Formula & Symmetry & Case & Method & Remark & Result \\
\hline
clean InP(110) surface with an adsorbed Nb_2 cluster & - & lowest energy found, reactions with the surface allowed & rev-vdW-DF2 & the same calculation in r2SCAN+rVV10 missed its lab check; may include a change of the surface itself; an atom lies within the surface; the lowest form lies wholly beneath the top layer; it reacts with the surface, and a lower structure may well be missing & average adatom–adatom binding energy per atom of the cluster, isolated-adatom reference (positive = attractive) 0.28 eV \\
interstitial O in the subsurface region of the N-terminated ε-TaN (10$\bar{1}$1) surface & - & least strongly bound atom of the O adlayer (9.5 nm⁻², 8 per cell), lowest-energy site at a depth of up to 2.15 Å, other adatoms remaining on the surface & BEEF-vdW on rescaled rev-vdW-DF2 geometries & the same calculation in rev-vdW-DF2 missed its lab check on pure metals; the layer reconstructs the surface, and other reconstructions may be lower; a whole plane shifted sideways, so it may depend on the slab's size; reference state: metastable, as a structure with a displaced host atom lies lower & relative energy vs. surface O 0.39 eV \\
additional phosphorus atom in the amorphous Cu$_{50}$Zr$_{50}$ matrix & - & optimized from starting points in the largest free-volume pockets, avg. over sites & PBEsol on r2SCAN geometries & the same calculation in r2SCAN missed its lab check; a learned potential made the glass; some hops end in hardly any well; single hops understate the barrier to diffusion & lowest single-hop migration barrier 1.05 eV \\
α-Al2O3 & R-3c & Ca on Al's site next to Hf on Al's site, charge +2, spin 1, about C1 symmetry, nucleus: O with 3 Al at 1.86 to 1.93 Å and 1 Ca at 2.14 Å, 2.14 Å from the atom with the most spin & r2SCAN on HSE06 geometries & in a test radical the isotropic part was over 25% off the all-electron value & ¹⁷O isotropic hyperfine coupling constant -39.3 MHz; ¹⁷O anisotropic hfi parameter (A∥ − a)/2 -31.6 MHz \\
gas-phase reaction MoO2(acac)2 + SiH(NH2)3 → MoH(O)2(acac) + Si(NH2)3(OC(CH3)(CHC(O)(CH3))) & - & second reactant: a molecular model of a hydride on nitride; surface modeled: silicon nitride; acac: acetylacetonate & PW6B95-D3(BJ)//ωB97X-D3(BJ) & not checked against measurements & heat of reaction ΔH at 298 K 42.9 kJ mol⁻¹ \\
a-InGaZnO (In:Ga:Zn = 5:1:3) & - & Zn atom (bonded to 5 O; 3.07 Å from the defect) at interstitial H (charge +1; as a hydroxyl; nearest metals Zn at 2.4 Å, Zn at 2.5 Å, Zn at 2.5 Å, In at 2.6 Å and In at 2.7 Å) & HSE06 on r2SCAN geometries & such values missed their lab check; a learned potential made the glass; the structure isn't a minimum in HSE06; includes a lasting rearrangement of the glass & ⁶⁷Zn quadrupole coupling constant (C_Q) 14.1 MHz \\
(2×1)-reconstructed Ge(100) with one H on every dimer atom after H→Br exchange of 3.1 per nm² & - & reaction H(surface) + 1/2 Br2(g) → Br(surface) + 1/2 H2(g), cell area 1.28 nm² & r2SCAN+rVV10 & this method missed its lab check on metals & avg. reaction energy, zero to current coverage -1.39 eV \\
SnS-type monolayer of SnSiSe$_{2}$ (Si and Se above, Sn and Se below) & - & relaxed from a polar initial structure & r2SCAN meta-GGA & not checked against measurements; another form is lower than the polar one & vacuum-aligned VBM (upper-side vacuum) -5.597 eV; vacuum-aligned CBM (top-side vacuum reference) -4.404 eV \\
adsorbate-free Ru(0001) & - & surface Ru atom (bonded to 9 Ru, and to C of the adsorbate; 0.1 Å above the adsorbate-free surface's top heavy atom) beside intact adsorbed 2,2,6,6-tetramethyl-3,5-heptanedione (enol), surface coverage 0.63 nm⁻² & r2SCAN on r2SCAN+rVV10 geometries & - & Bader atomic charge q(Ru) in the electronic ground state 0.06 e; net Bader charge of the core-ionized ruthenium atom, core-hole charge included -0.23 e \\
aluminium nitride & - & Zn–Mg defect pair (Zn$_\text{Al}$–Mg$_\text{Al}$), charge 0, spin 1, about Cs symmetry, nucleus: Mg with 4 N at 2.00 to 2.06 Å, part of the defect, 2.06 Å from the atom with the most spin & HSE06 hybrid DFT & the isotropic part lacks core polarization & ²⁵Mg HFC principal component A$_{ii}$ (smallest in magnitude) 1.38 MHz; principal value of A(²⁵Mg) with the second-largest magnitude 2.90 MHz; magnesium-25 hyperfine interaction along the principal axis of strongest coupling 2.97 MHz \\
the gas-phase dissociative electron attachment e⁻ + TiCl3(OAc) → TiCl2(OAc)⁻ + Cl & - & - & CCSD(T)//ωB97X-D3(BJ) & not checked against measurements; a large triples correction & E$_{th}$ (thermochemical, 0 K) 2.11 eV \\
NH$_{2}$O⁻ attack on a GeH(SiH$_{3}$)(OH)-SiH$_{3}$ cluster representing SiGe with Ge–Si bond rupture in aqueous medium & - & microsolvated by 3 additional H2O, c(etchant) = 1 mol/L, direct path without an adduct & LC-ωPBE-D3(BJ)/SMD//B3LYP-D4 & this method missed its lab check; ωB97M-V's barriers for Ge and SiGe are far above those from measured etch rates & Gibbs energy of activation at 25 °C taken as the largest increase from the reactants or any preceding minimum 98.8 kJ mol⁻¹; log10(k$_{Eyring}$/s⁻¹) per bond at 25 °C with 1 mol/L etchant -4.5 \\